Calculated properties

Formula; Space group; System; Theory; Remark; Result
K2VCl3F; Immm; (010) surface, 12.2 Å film; r2SCAN; not the ground state; magnetic moment per atom 0.43 μB per atom
PbLi2Rb2O4; C2/m; -; LDA; doubtful: it includes the strain energy of another functional's geometry; ΔEf -1.76 eV/atom
CrNb4N5; I4/m; (001) surface, film 4.3 angstroms in thickness; PBEsol; -; work function Φ 3.37 eV
NiBa2F6; -; film with its surfaces parallel to the (0001) planes, slab thickness of about 9 Å, indexed in the ordered cell, Ba atoms nearest the surface replaced with Sr; HISS; -; maximum local spin moment 1.790 μB
TiZr2GeO8; Cmm2; substitutional phosphorus on the oxygen site (site 1 of 4), 1 of 16 replaced; r2SCAN; -; "a 6.569 Å; lattice constant b 6.785 Å; unit-cell parameter c 6.338 Å; ⟨d⟩ from the doped site to its 3 NNs 2.387 Å; per-atom volume change ΔV/V0 3.634 %"
Cu2RuO5; C2/m; -; r2SCAN; -; mean density of states in a window of roughly ±0.4 eV centred on EF 0.561 states/eV per atom
V10Ge7; P-31m; Al substituting for Ge (6-fold site), 7.14% Al; r2SCAN+SOC; -; mean density of states in a window of roughly ±0.4 eV centred on EF 0.714 states/eV per atom
Pt2La3Si4; C2/m; neutral silicon interstitial, 27-atom host supercell; AM05; -; mean density of states in a window of roughly ±0.4 eV centred on EF 0.559 states/eV per atom
Ni2PdPt3Fe6; P4/mmm; -; PET-OMat-S (machine-learned potential); -; "isotropic shear modulus μ (Hill approximation) 95.22 GPa; E_VRH 201.6 GPa; C11 239.7 GPa; C12 -62.17 GPa; C13 40.25 GPa; C33 172.6 GPa"
MnFe2CoNi6; P21/m; -; HSE06; -; calculated electronic band gap 0.00 eV
Ca2Nb2O7 (calcium pyroniobate); C2/m; substitutional bismuth on the calcium site, 1 of 6 replaced; optB88-vdW; -; "total spin moment ms of the cell 0.999 μB; maximum local spin moment 0.261 μB"
RuFeIr4; Pmmm; -; PBEsol; -; volume per atom 13.5 Å³ per atom
Mn2PbCl6; P-31m; (11-20) surface, film 6.4 angstroms in thickness; PBEsol+DMFT; -; "maximum PM-phase persistent d-shell moment 4.862 μB; max. d-shell μ_inst 4.875 μB"
Nb4Hf5C6; P1; -; HSE06; doubtful: it includes the strain energy of another functional's geometry; ΔEf -0.82 eV/atom
ZrHf4C5; I4/m; (110) surface, film 20.7 angstroms in thickness; PBEsol; -; calculated electronic band gap 0.00 eV
HfCu2Se3; P21/m; -; r2SCAN+D3(BJ)-ATM; -; "calculated largest gap near EF 0.590 eV; calculated HOMO-LUMO energy gap ΔEHL 0.590 eV"
LiSb3O4Cl2; Amm2; (110) surface, 7.5 Å film; TM; doubtful: it includes the strain energy of another functional's geometry; surface energy 0.53 J m⁻²
FeCo2Si; Fm-3m; substitutional germanium on the cobalt site, 1 of 16 replaced; HSE06; -; substitution energy E_sub 3.16 eV
VPd2NiGe2; P21/m; -; optPBE-vdW; -; mean density of states in a window of roughly ±0.4 eV centred on EF 0.643 states/eV per atom
ZnAg2Sc; P4mm; neutral vacant scandium site, 32-atom host supercell, chemical potentials taken from the elemental phases; r2SCAN; -; defect formation energy 1.86 eV
Fe4HfMg; F-43m; neutral vacant hafnium site, 24-atom host supercell; r2SCAN; -; "mean density of states in a window of roughly ±0.4 eV centred on EF 0.718 states/eV per atom; spin polarization near the Fermi level -49.55 %; total spin moment ms of the cell 35.79 μB; maximum local spin moment 2.550 μB"
ZnSc2Mg; Fm-3m; -; PBEsol; -; volume per atom 20.0 Å³ per atom
Sn3Au2Pt; R-3c; substitutional germanium on the tin site, 1 of 12 replaced; PBEsol; -; mean density of states in a window of roughly ±0.4 eV centred on EF 0.377 states/eV per atom
ZnLiKTe2; I-4m2; (100) surface, film 17.3 angstroms in thickness; HSE06; -; IP 4.99 eV
Ti6O; C2/m; substitutional phosphorus on the oxygen site, 1 of 4 replaced; OFR2; -; mean density of states in a window of roughly ±0.4 eV centred on EF 0.888 states/eV per atom
SnInMg14; P4/mmm; substitutional cadmium on the magnesium site (site 2 of 5), 1 of 28 replaced; r2SCAN+SOC; doubtful: it includes the strain energy of another functional's geometry; substitution energy E_sub -0.29 eV
AuV2S4; Imm2; (110) surface, film 15.3 angstroms in thickness; HSE06; -; mean density of states in a window of roughly ±0.2 eV centred on EF 0.191 states/eV per atom
Ni3Pt2Fe3Mn2; P4mm; (110) surface, film 7.3 angstroms in thickness; PBEsol; not the ground state; magnetic moment per atom 1.89 μB per atom
Pt2BaSb2; C2/m; (110) surface, film 4.8 angstroms in thickness; HSE03; -; mean density of states in a window of roughly ±0.2 eV centred on EF 0.429 states/eV per atom
TiNiSb; F-43m; (110) surface, 12.5 Å film; vdW-DF-C09; -; calculated electronic band gap 0.00 eV
GaAlZn8Ti10; I4/mmm; -; PET-OMat-S (machine-learned potential); -; B0 104 GPa
Cs2CdAsH; P21/m; (100) surface, 21.7 Å film; optB88-vdW; doubtful: the k-points may have missed a band edge, or a crossing of bands; calculated minimum direct band gap 1.572 eV